{"formula": "Langmuir–Hinshelwood step from Ir(acac)3* and O* to Ir(CH3C(O)CHC(CH2)O)(acac)2* and OH* on Ir(100)", "case": "acac: acetylacetonate", "xc": "rev-vdW-DF2", "remark": "this method missed its lab check; the barrier may be too low, as DFT didn't follow the whole path", "activation barrier from the separately adsorbed reactants [eV]": 0.77}
{"formula": "the reaction H2O2* + Cl* → OOH* + HCl* on Rh(111) precovered with 6.0 Cl per nm²", "case": "1.01 nm² cell", "xc": "rev-vdW-DF2", "remark": "this method missed its lab check on clean surfaces' barriers; an adsorbed state may be short-lived; only an estimate, as no saddle converged; the top lies below the separated reactants or products", "activation barrier from the separately adsorbed reactants [eV]": 0.89, "reverse activation barrier from the separately adsorbed products [eV]": -0.07}
{"formula": "reaction MoF2* + H* → MoF* + HF* on Si-terminated Mo5Si3(110)", "xc": "r2SCAN+rVV10//rev-vdW-DF2", "remark": "the same calculation in rev-vdW-DF2 missed its lab check; the saddle is only one stage's, and another may be higher; DFT didn't follow the whole path", "activation barrier from the separately adsorbed reactants [eV]": 1.33}
{"formula": "the reaction MoO2Cl2* + B* → MoO2Cl* + BCl* on Mo(110) precovered with 23.2 B per nm²", "case": "1.12 nm² cell", "xc": "rev-vdW-DF2", "remark": "this method missed its lab check on clean surfaces' barriers; the barrier may be far too high, as the path may not begin at the reactant's lowest pose", "activation barrier from the separately adsorbed reactants [eV]": 1.13, "energy of the transition state less that on the clean surface, both relative to the gas [eV]": 2.46}
{"formula": "elementary step NH3(ads) + Cl(ads) → NH2(ads) + HCl(ads) on ScSi(010) (Sc/Si termination, axes c < a < b)", "xc": "rev-vdW-DF2", "remark": "this method missed its lab check; freeing the products takes more than this barrier; the path's real top is probably higher; only an estimate, as no saddle converged; a reactant or product has no intact minimum", "activation barrier from the separately adsorbed reactants [eV]": 1.81}
{"formula": "surface step AlCl2* + CuCl* → AlCl3* + Cu* on the Al/Cu-terminated (101) surface of θ-CuAl2", "xc": "rev-vdW-DF2", "remark": "this method missed its lab check; only an estimate, as no saddle converged", "activation barrier from the separately adsorbed reactants [eV]": 0.43}
{"formula": "the reaction Al(C2H5)3* + ZrCl4* → Al(C2H5)3Cl* + ZrCl3* on Al-terminated D023-ZrAl3(110)", "xc": "r2SCAN+rVV10//rev-vdW-DF2", "remark": "the same calculation in rev-vdW-DF2 missed its lab check; further bonds break past the saddle", "activation barrier from the separately adsorbed reactants [eV]": 1.66}
{"formula": "conversion of adsorbed Hf(NH)Br2 and adsorbed hydrogen into adsorbed Hf(NH)Br and adsorbed HBr on Hf/N-terminated HfN(100)", "xc": "optB88-vdW//rev-vdW-DF2", "remark": "the same calculation in rev-vdW-DF2 missed its lab check; freeing the products takes more than this barrier; the path's real top is probably higher; only an estimate, as no saddle converged; a reactant or product has no intact minimum", "activation barrier from the separately adsorbed reactants [eV]": 2.77}